Simulation summary

1. At6 C3 In4 Lu2 in #12: r2SCAN+D3(BJ) average distance between Lu and its 3 nearest neighbours 2.485 Å, average distance between In and its 3 nearest neighbours 2.513 Å